## amorphous SiO2 with 4.1 F per nm², inhibitor layer of aniline (bound by aniline + F* → C6H6N* + HF), 1.45 nm² cell, 0.7 molecules per nm²
r2SCAN+rVV10 results
remark: one edge is a state of the slab's back; one patch of a glass that a learned potential made; the slab has a lower form; this layer may not form
HOMO level of the slab relative to vacuum: -5.73 eV
lowest unoccupied level of the slab relative to vacuum: -2.24 eV